Formula  System  Functional  Remark  Result
m-HfO2  H–Y complex (H_i–Y_Hf), charge 0, atom: Hf with 7 O at 2.08 to 2.18 Å and 1 H at 2.34 Å, 2.3 Å from the defect  r2SCAN ΔSCF  such values missed their lab check, which had only other elements; the frozen core may make Hf's shifts 10 to 20% too large  Hf 4f core-level shift relative to the perfect crystal 0.19 eV; initial-state component of the hafnium 4f XPS chemical shift, referenced to the defect-free host 0.18 eV; final-state contribution to the Hf 4f core-level shift relative to the perfect crystal 0.01 eV
a-HfO2 on a-SiO2  Hf atom (bonded to 1 H at 1.96 Å and 6 O at 2.00 to 2.42 Å; bonded to the added H; 0.4 Å into the amorphous HfO2 from the interface) at interstitial H (charge -1; 0.9 Å into the amorphous SiO2 from the interface) in a stack  HSE06 ΔSCF  atoms' shifts narrowly missed their lab check; one small model of the interface; the frozen core made Hf's shifts 21% too large in test molecules; not converged with the cell's size  Hf 4f core-electron binding energy shift (ΔCEBE), zeroed at the interior average of the amorphous HfO2 film without the defect -0.68 eV